Simulation summary

According to HSEsol, a 2D sheet of ordered Hf₀.₅Zr₀.₅S₁.₅Se₀.₅ (#12) (2L) has an ionization potential of 6.63 eV.
According to HISS, a neutral Se-on-S antisite (site 1 of 9) in a sheet of W2Mo3S9Se (30-atom cell) (remark: doubtful) has an ionization potential of 6.18 eV.
At the HSE06 level, a (001)-oriented surface of CaGeO₃ perovskite (#62) (7.9 Å thick) shows an ionization potential of 7.18 eV.
According to PBEsol, a (010)-oriented surface of alpha-HGaO₂ (#62) (5.9 Å thick) has an ionization potential of 7.42 eV.
According to LDA, a (112̄0)-oriented surface of AgAlSe₂ (#166) (3.7 Å thick) has an ionization potential of 6.17 eV.
According to HISS, a (112̄0)-oriented surface of ordered Cd₀.₅Hg₀.₅S₀.₂₅Se₀.₇₅ (#156) (8.6 Å thick) has an ionization potential of 6.56 eV.
According to r2SCAN, a (010)-oriented surface of YWN₃ (#26) (5.9 Å thick) has an ionization potential of 5.49 eV.
At the PBEsol level, the (100) surface of Cs2UO4 (I4/mmm) (6.6 Å film) shows an ionization potential of 3.16 eV.
According to HISS, a sheet of CaPS3 (R-3) (2 layers) has an ionization potential of 7.97 eV.
At the HSE12 level, a (112̄0)-oriented surface of Na₂Li₂CaBi₂ (#166) (12.3 Å thick) shows an ionization potential of 4.09 eV.
According to MVS, a (112̄0)-oriented surface of Y₂CN₂O₂ (#164) (5.5 Å thick) has an ionization potential of 4.65 eV.
According to HISS+SOC, a (001)-oriented surface of KAl₂NbO₆ (#15) (5.7 Å thick) has an ionization potential of 7.74 eV.
At the HSE06 level, the (001) surface of RhAsS (P213) (5.8 Å film) shows an ionization potential of 5.39 eV.
At the WC level, a (110)-oriented surface of Na₂LiRhH₆ (#225) (10.2 Å thick) shows an ionization potential of 5.41 eV.
At the LDA level, a sheet of Al2Si2P3Br3 (P31m) (4 layers) (remark: doubtful) shows an ionization potential of 6.29 eV.
According to HSE06, a (010)-oriented surface of ScIn₂N₃ (#71) (7.0 Å thick) has an ionization potential of 4.52 eV.
According to LDA, a (112̄0)-oriented surface of BaTlAs (#156) (11.5 Å thick) has an ionization potential of 3.74 eV.
At the AM05 level, Te substituting for S (next to 2 Sn and 1 Ti) in a sheet of TiSn3S2Se6 (25% Te) (remark: doubtful) shows an ionization potential of 5.83 eV.
At the HSE06+D3 level, a sheet of HfZrS2Se2 (Cm) (1 layer) shows an ionization potential of 6.44 eV.
According to r2SCAN, the (11-20) surface of HgZn4Se2Te3 (R3m) (6.3 Å film) has an ionization potential of 5.54 eV.
According to HSE06, a (110)-oriented surface of MgZn₂O₃ (#20) (12.9 Å thick) has an ionization potential of 7.03 eV.
According to N12, a (100)-oriented surface of Ba₄SbTe₂Cl (#139) (6.9 Å thick) has an ionization potential of 3.01 eV.
At the r2SCAN level, a (010)-oriented surface of ordered Sn₀.₂₅Ge₀.₇₅Se₀.₇₅Te₀.₂₅ (#8) (8.1 Å thick) shows an ionization potential of 5.01 eV.
At the mBEEF level, a (100)-oriented surface of BaAg₂SnS₂Se₂ (#5) (12.3 Å thick) shows an ionization potential of 5.23 eV.
According to HISS, a (100)-oriented surface of YHOSe (#11) (20.6 Å thick) has an ionization potential of 5.99 eV.
According to r2SCAN, a (010)-oriented surface of Ga₂AlAs₃ (#9) (6.9 Å thick) has an ionization potential of 5.36 eV.
According to r2SCAN, a (010)-oriented surface of ScAlO₃ (#11) (11.3 Å thick) has an ionization potential of 5.63 eV.
At the r2SCAN level, a sheet of W2S2SeTe (Cm) (2 layers) (remark: doubtful) shows an ionization potential of 5.95 eV.
At the HISS level, a (110)-oriented surface of In₂AlAs₃ (#20) (11.3 Å thick) shows an ionization potential of 5.14 eV.
At the HSE06 level, the (11-20) surface of Sc2BiSe (R3m) (7.8 Å film) shows an ionization potential of 3.93 eV.
At the PBEsol level, the (001) surface of Ca2NF (Fd-3m) (4.9 Å film) shows an ionization potential of 2.83 eV.
At the HSE06 level, the (11-20) surface of RbCaCl3 (R3c) (15.1 Å film) shows an ionization potential of 8.04 eV.